First-principles data

Si(111), with one F on each top Si atom, etch step (*Si)2SiF2 + Br2(g) → (*Si)SiBrF2 + *SiBr (Br2 breaking the Si-Si back bond; once the site has reacted with 1 F2), 1.15 nm² cell; RPBE//r2SCAN+rVV10 (remark: not checked against measurements; an adsorbed atom starts beneath the surface); energy of adsorption before reaction (negative = favourable) 0.20 eV
interstitial Si near the interface of Si4O5N2 on Si(001), 4.4 Å into the amorphous Si4O5N2 from interface 1, bonded to 1 N + 1 O at charge +2, bonded to 1 H + 1 N + 1 O + 1 Si at charge 0; HSE (remark: one site in one model; the defect moves or rebonds away from this site; this method missed its lab check); effective correlation energy U_eff at charge state +1 -1.28 eV
indium phosphide, vacant P site paired with N replacing P, charge state +1, C1 symmetry; r²SCAN (remark: the structure may be metastable in r2SCAN); shortest N–In bond length at the defect (64-site supercell, single k-point) 2.163 Å; net spin magnetic moment 0 μB
beta-silicon nitride, Rh interstitial, charge +2, spin 1/2, about Ci symmetry, nucleus: Si with 4 N at 1.70 to 1.78 Å, 2.84 Å from the atom with the most spin, mean of 2 alike; HSE; Voronoi spin population of the atom -0.001 electrons; integrated p spin density inside the atomic PAW sphere -0.001 electrons
single Sn atom adsorbed at a close-packed step of V(110); transition-state theory on r2SCAN+rVV10 with PBEsol's prefactor (remark: this method missed its lab check on barriers; the search for paths was incomplete); per-path rate constant for interlayer hopping down the step at 25 °C 4e-05 s⁻¹; per-path rate constant for interlayer hopping down the step at 100 °C 0.094 s⁻¹; per-path rate constant for interlayer hopping down the step at 250 °C 650 s⁻¹; per-path rate constant for interlayer hopping down the step at 400 °C 88000 s⁻¹
titanium aluminide [P4/mmm], freestanding 1.27-nm-thick (110)-oriented thin film, hkl in the 4-atom cell basis, number of atomic layers = 9, both surfaces terminated by Al; PBEsol on rescaled r2SCAN geometries (remark: this method missed its lab check on elements' work functions); WF 4.17 eV
reaction Ir(acac)3* → Ir(CH3C(O)CC(CH3)O)(acac)2* + H* on Ir(111) precovered with 3.7 CO per nm², 1.61 nm² cell, acac: acetylacetonate; optB88-vdW//rev-vdW-DF2 (remark: the same calculation in rev-vdW-DF2 missed its lab check on clean surfaces' barriers; any barrier to entering the layer is left out); transition-state energy relative to the gas-phase reactant -1.04 eV
aqueous cleavage of the Si-C bond of SiF3-CH=CH2 (a cluster model of a low-k film, as made or after a plasma) by acid hydrolysis with H3O⁺, 1 M etchant, 3 more waters treated explicitly, associative channel; PBE0-D3(BJ)/SMD//B3LYP-D4 (remark: this method missed its lab check; no saddle was found, so a constrained structure stands in for it; in ωB97M-V/SMD it lies below a neighboring minimum, so is no barrier from that side; probably too high, as the hydronium must stay beside the bond); ΔG‡(TS1) vs. separated reactants (Si–O formation, 25 °C) 52.8 kJ mol⁻¹
bare α-Al2O3(1-102) slab, ordered monolayer of the phosphonic acid C10H6F17O3P (R-PO(OH)2 → RPO3H* + H*, R = 1H,1H,2H,2H-perfluorodecyl, H* on a surface anion), packing density 2.74 molecules/nm², 2 per supercell; r2SCAN+rVV10 on rev-vdW-DF2 geometries (remark: this kind of calculation missed its lab check; such changes were mostly too negative; protons moved, so the layer isn't quite the equation's product); change in work function after coating, taken as the vacuum-level step with band bending neglected 0.86 eV
hydroxylated monoclinic ZrO2(001) (bridging OH density 7.5 nm⁻²), band of the O-H stretch of hydrogen-bonded OH bonded to two Zr (the lower in wavenumber of 2 such; one mode per cell) at the reacting site after the step O-H* + MoO2Cl2 → O-MoO2Cl* + HCl, 1.1 nm² supercell; r2SCAN+rVV10 (remark: not checked against measurements; the product may have lower forms); infrared band strength per cell for out-of-plane polarisation 2.1 km/mol
OH-terminated m-HfO2(001) (7.6 bridging OH nm⁻²), C atom (in C11H24N3Zr; bonded to 3 H, N and Zr) of reacted ZrCp(NMe2)3 (turned into C11H24N3Zr (with H from the slab, on Hf and O)), adsorbed at an areal density of 0.95/nm²; r2SCAN ΔSCF on r2SCAN+rVV10 geometries (remark: its lab check passed, but had no case like this; other products may be lower); C 1s binding energy (referenced to the vacuum level of the adsorbate-free surface, calibrated to one measured line) 290.20 eV
Ti substituting for Si at the Σ9 (221)[1-10] symmetric tilt grain boundary of fluorite CoSi2, boundary loaded with 0.79 solute atoms per nm²; r²SCAN (remark: not checked against measurements); segregation energy relative to the equivalent site in bulk CoSi2 (negative if bound), most stable site -1.27 eV